| Compound | Space group | Theory | Remark | E<sub>mix</sub> (ref. BaCa<sub>2</sub>Al and BaCa<sub>2</sub>Pb, both Cmcm) [meV atom⁻¹] |
|---|---|---|---|---|
| Ba<sub>2</sub>Ca<sub>4</sub>AlPb | P-1, #2 | r2SCAN+rVV10 | doubtful: it includes the strain energy of another functional's geometry | 1.300 |